Simulation summary

With r²SCAN+rVV10, we obtain for a bilayer of GaSe-type In2SSe (S-In-In-Se from the bottom) on InSe with its upper layer shifted 5/6 of the cell's long diagonal from AbbA AbbA stacking (sites lettered from the bottom, anions in capitals, strained to a common lattice, AbbA BccB is at 1/3) (remark: not checked against measurements) a sliding energy measured from the AbbA BccB registry of 57.74 meV per unit cell, a perpendicular distance between facing atomic planes of neighbouring layers of 3.502 Å and a Δφ (electrostatic potential in vacuum, above minus below) of 166.5 mV.